First-principles data

Si-Si scission by HF<sub>2</sub>⁻(aq) (Si model cluster: Si(OH)<sub>3</sub>-SiH<sub>3</sub>), no further explicit waters, etchant at 1 mol/L, associative path
functional: r2SCAN-D4/SMD//B3LYP-D4
remark: this method missed its lab check; with so few waters the separated reactants lie too high, so the etchant seems too reactive
reactant-complex free energy at 25 °C, referenced to the free reactants: -13.8 kJ/mol
activation free energy from the separated reactants to the first transition state (Si–F bond formation) at 25 °C: 24.5 kJ/mol
Gibbs free energy of the intermediate (adduct) relative to the separated reactants at 25 °C: 8.1 kJ/mol
free energy of the second transition state (Si–Si bond breaking, 2 hydrogen transfers) with respect to the isolated reactants at 25 °C: 37.9 kJ/mol
Gibbs free energy change from the separated reactants to the product complex at 25 °C: -105.2 kJ/mol

α-cristobalite SiO<sub>2</sub>(101) with 4.9 Q³ silanols/nm², Hf atom (in a molecule with no bond to the surface; bonded to 3 N and 5 C) of intact adsorbed HfCp(NMe2)3, at a coverage of 0.61/nm²
functional: PBEsol ΔSCF on r2SCAN+rVV10 geometries
remark: not checked against measurements; less sure for a transition metal in a compound
Hf 4f7/2 core-level shift relative to Hf bonded to 3 N and 5 C in gas-phase HfCp(NMe2)3: 0.75 eV

bare NiAl(110), Cl atom (bonded to Al) of intact adsorbed AlCl3, coverage 1.08 per nm²
functional: RPBE ΔSCF on r2SCAN+rVV10 geometries
remark: not checked against measurements
Cl 2p3/2 core-electron binding energy shift (ΔCEBE) relative to Cl bound to Al in an isolated AlCl<sub>3</sub> molecule once the adsorbate-free substrate's work function is added: -3.18 eV

decomposition CH<sub>3</sub>N* → CH<sub>3</sub>* + N* over Al-terminated γ-TiAl(110)
functional: harmonic transition-state theory on r2SCAN+rVV10//rev-vdW-DF2
remark: the same calculation in rev-vdW-DF2 missed its lab check on barriers; a lower minimum than the products' lies just after the saddle; the slab's lower magnetic state isn't used
log10 of the reverse rate constant in s⁻¹ at 300 °C, per site at unit coverages: -3.5